r2SCAN run on Ag2 S4 Si1 Zn1 (Pc, no. 7) (remark: signs depend on the cell's orientation) finished: ionic contribution to the clamped EO tensor element r11 = 1.24 pm/V, ionic contribution to the clamped EO tensor element r21 = -0.84 pm/V, ionic contribution to the clamped EO tensor element r62 = -0.82 pm/V, ionic contribution to the clamped EO tensor element r53 = -0.82 pm/V, ionic contribution to the clamped EO tensor element r31 = -0.77 pm/V, ionic contribution to the clamped EO tensor element r23 = 0.10 pm/V
r²SCAN and r²SCAN+rVV10 run on As1 Bi1 O1 Sr4 (I4mm, no. 107) (remark: signs depend on the cell's orientation) finished: ionic contribution to the clamped EO tensor element r13 = 1.35 pm/V, ionic contribution to the clamped EO tensor element r51 = 0.77 pm/V, ionic contribution to the clamped EO tensor element r33 = -0.46 pm/V